At the DFT (r2SCAN) level, a Ga atom (bonded to 4 O; 3.88 Å from the defect) at an O vacancy with one H 4.0 Å away (charge +1; as H on metal; the missing O was bonded to 3 Ga; the metals nearest to the vacant site are Ga at 1.7 Å, Ga at 2.1 Å, Ga at 2.4 Å, Ga at 3.0 Å and Ga at 3.4 Å) in amorphous GaZnO_x (Ga/Zn = 5/1) (remark: not checked against measurements; a learned potential made the glass; includes a lasting rearrangement of the glass; without the cell's charged background, about 0.2 eV higher per unit of positive charge; with the core hole its sign may differ) shows a ΔE<sub>B</sub>(Ga 1s, initial state) with respect to the pristine-film Ga average of -0.16 eV and an initial-state gallium 1s core-electron binding energy minus that of the same atom without the defect of -0.14 eV.
According to PBEsol on HSE06 geometries, Al on Hf's site next to Ti on Hf's site in HfO2 (Pca21) (charge 0, spin 1/2, about C1 symmetry, nucleus: Ti with 7 O at 1.84 to 2.70 Å, part of the defect, 2.7 Å from the atom with the most spin) (remark: a lower, rearranged state exists; the electron may be partly the host's own) has a Voronoi atomic spin population ρ of -0.004 electrons.
At the DFT (r2SCAN) level, ZrO<sub>2</sub> (zirconium oxide) (P2<sub>1</sub>/c) (baddeleyite structure, axes a < b < c, β = 99°, in tension along [010], other stresses relaxed) (remark: this method missed its lab check; the functionals may not fail in the same way) shows an ideal tensile strength (ITS, first local maximum in true stress) of 25.4 GPa and a theoretical strength as a fraction of the modulus of elasticity E of 0.111.
According to r2SCAN+rVV10, a polar o-phase (Pca21) Hf<sub>0.5</sub>Zr<sub>0.5</sub>O<sub>2</sub> (111) layer between two grounded Pt (111) contacts (6 cation planes thick, ordered alloy, fcc Pt strained to fit the film, abrupt single-domain model, polarization counted from cubic fluorite, with Al in place of all the outermost cations and 1/2 O removed for each outermost cation at its top interface, polarized toward the top interface, at the interface that the polarization points away from) (remark: not checked against measurements; an electrode reconstructed) has an interfacial Zr–Pt contact density (Zr in the film, Pt in the electrode) of 11.0 per nm², a shortest contact distance between film Zr and electrode Pt atoms of 3.15 Å and an interatomic distance averaged over Zr(film)···Pt(electrode) contacts of 3.43 Å.
According to RPBE on r2SCAN+rVV10 geometries, a shorted capacitor of polar (Pca21) ZrO2 (001) between Ti-ended TiN(111) electrodes (8 cation planes thick, rock-salt TiN strained to fit the film, abrupt single-domain model, polarization counted from cubic fluorite, with 1/2 O added and 1/2 H added for each outermost cation at its top interface, at the top electrode) (remark: the same calculation in r2SCAN+rVV10 missed its lab check; a band edge is near the Fermi level in r2SCAN+rVV10, so carriers may spill into the film; electrons in the film probably pin an interface's barrier; includes any change in the interface's bonding) has a change in electron Schottky barrier height on polarization reversal (P away from minus toward the electrode) of 0.11 eV.
According to HSE06 + one-dimensional multiphonon theory, the complex formed by a C-on-Si antisite defect and Cl incorporated on the C sublattice (CSi–ClC) in 4H-silicon carbide (on the hexagonal site of C and the quasi-cubic site of Si, net spin 1 μB at charge +2 and 0 μB at charge +1, in a metastable form at charge +2) (remark: such values missed their lab check badly, and real capture can be far faster) has a hole capture cross-section σ<sub>p</sub> at room temperature via direct multiphonon emission, defect charge q = +1 before capture of 9.7e-23 cm², a hole capture cross-section σ<sub>p</sub> at 150 K via direct multiphonon emission, defect charge q = +1 before capture of 6.8e-24 cm², a hole capture cross-section σ<sub>p</sub> at 450 K via direct multiphonon emission, defect charge q = +1 before capture of 6.4e-22 cm², a C<sub>p</sub> (300 K, direct multiphonon capture, defect charge q = +1 before capture) of 8.8e-16 cm³/s and an activation energy of the hole capture cross section near 300 K for charge state +1 of 0.11 eV.
At the r2SCAN+rVV10 level, the band of the C-C stretch of CH3 bonded to C (mixed with the symmetric N-C stretch of CH bonded to two C and N; Ru-N stretch of N bonded to two C and Ru; the 4th highest in wavenumber of 4 such; one mode per cell) at the reacting site after the step SiH3(NiPr2) → SiH3* + NiPr2* on pristine Ru(0001) (1.0 nm² cell) (remark: the product may have lower forms) shows an average interatomic distance in the bonds that stretch of 1.530 Å, a Cartesian harmonic force constant k coupling the two atoms along their bond of 16.1 eV/Å² and a band composition (share of the assigned motion) of 43 %.
According to a mean-field microkinetic model on RPBE//rev-vdW-DF2 (worse than guessing on published processes), thermal ALD of Ni2Al3 on Al-terminated Ni2Al3(10-11) from Ni(dmap)2, then AlCl3, then H2 (doses: 10 Pa for 2 s then 100 Pa for 10 s then 100 Pa for 10 s, with 5 s purges, dmap: 1-dimethylamino-2-propoxide) (remark: this model missed its lab check; growth from the precursor alone may be false; the precursor already loosens a ligand as it lands; the model has no sink for the precursor's carbon, so any that stays limits growth; saturation is unsure, as dense layers rebuild the surface; unlimited, CVD-like growth from an endless supply of gas, off the film's composition, with solid C favoured) has a net Al GPC at 200 °C of 0.00 atoms/nm², a net Ni GPC at 200 °C of 0.44 atoms/nm², a net Al GPC at 300 °C of 0.00 atoms/nm², a net Ni GPC at 300 °C of 16 atoms/nm², a net Al GPC at 400 °C of 0.00 atoms/nm² and a net Ni GPC at 400 °C of 1100 atoms/nm².
At the r2SCAN+rVV10 level, a free-standing (010) film of 6 cation layers cut from polar orthorhombic (Pca21) ZrO2 (polar axis c, 2×1 cell, bare, doped with 2 Y for Zr and 1 O vacancy per 54 Å² cell, dopants in the middle layers) (remark: not checked against measurements; the doped film is only metastable) shows a dopant-induced mean bond-vector change of cation layer 1 (counted from each surface and averaged over both faces) of 0.16 Å, a dopant-induced mean bond-vector change of cation layer 2 (counted from each surface and averaged over both faces) of 0.41 Å and a dopant-induced mean bond-vector change of cation layer 3 (counted from each surface and averaged over both faces) of 0.29 Å.
At the optB88-vdW on rev-vdW-DF2 geometries level, an ordered monolayer of the alcohol C18H38O (R-OH → RO* + ½ H2, R = octadecyl) on unfunctionalized NiAl(110) (4.33 molecules per nm², 1 per cell) (remark: this kind of calculation missed its lab check; such changes were mostly too negative; noisy by about 0.05 eV) shows a coating-induced work function change of -1.90 eV.
At the rev-vdW-DF2 level, an ordered monolayer of the alcohol C4H10O (R-OH → RO* + H*, R = butyl, H* on a surface anion) on unpassivated (0001) face of hexagonal La<sub>2</sub>O<sub>3</sub> (2.99 molecules per nm², 2 per cell) (remark: not checked against measurements; includes a rearrangement of the surface) shows a per-molecule reaction energy ΔE<sub>r</sub> (from the uncoated surface and gaseous reactant, ΔE<sub>r</sub> < 0 favorable) of -1.38 eV and a monolayer formation energy per unit area from the uncoated surface and the gas (negative if favourable) of -4.1 eV/nm².
At the B2GP-PLYP-D3(BJ)//ωB97X-D3(BJ) level, the gas-phase ion-pair formation e⁻ + BCl(NMe2)2 → BCl(NMe2)⁻ + NMe2⁺ (rearranged) + e⁻ (remark: not checked against measurements) shows a thermodynamic energy threshold E<sub>thr</sub> at 0 K of 10.00 eV.
According to DD-r2SCAN, the complex formed by Sn incorporated on the Ga sublattice and a Ga vacancy (SnGa–VGa) in α-gallium(III) nitride (in its lowest form at each charge) (remark: not checked against measurements) has an Ω<sub>rel</sub> for q = -2 with E<sub>F</sub> at the valence-band maximum of 8.7 Å³, a charge-state -2 relaxation volume, Fermi level pinned to the conduction band edge of -3.3 Å³, a linear strain dependence of the formation energy under in-plane biaxial tension on (001), defect charge -2, Fermi level pinned at the valence band edge of -181 meV/%, a strain sensitivity of the defect formation energy under [100] uniaxial tensile stress, signed minimum over orientations (q = -2, Fermi level at VBM) of -61 meV/% and a max. dE_f/dε over orientations (uniaxial stress ∥ [100], tensile ε > 0, q = -2, E<sub>F</sub> = E<sub>VBM</sub>) of -60 meV/%.
At the DFT (r2SCAN) level, the complex formed by Au on a lattice site and Cr in an interstitial position (Au<sub>Si</sub>–Cr<sub>i</sub>) in diamond cubic silicon (Fd-3m) (in its lowest form at each charge) shows a lowest principal elastic dipole moment at charge 0 (positive sign: defect expands the lattice) of 2.0 eV, a P<sub>2</sub> (q = 0), elastic dipole tensor eigenvalue with P<sub>1</sub> ≤ P<sub>2</sub> ≤ P<sub>3</sub> (positive for expansion) of 2.0 eV and a highest principal component of the elastic dipole tensor, P<sub>max</sub> (charge state 0, positive for expansion of the host) of 11.6 eV.
According to rev-vdW-DF2, MoO<sub>2</sub>(acac)2 on Mo(110) with 14.3 Zn/nm² preadsorbed (1.75 nm² cell, acac: acetylacetonate) (remark: this method missed its lab check on clean surfaces; an adsorbed state may be short-lived; it binds differently on the clean surface) has an adsorption energy penalty vs. the clean surface (positive = weaker binding) of 4.32 eV.
According to PBEsol ΔSCF on r2SCAN+rVV10 geometries, an F atom (bonded to Cl, and to Mg of the surface; one of 2 alike) of intact adsorbed ClF3 on clean (100)-oriented MgO surface (coverage 0.71 per nm²) (remark: its lab check passed, but had no case like this; at best metastable, as a reacted form is lower; less sure, as electrons probably drifted into a level that the hole pulls down) has a F 1s BE (vs. E<sub>vac</sub> of the adsorbate-free surface, one-point calibration to experiment) of 689.14 eV.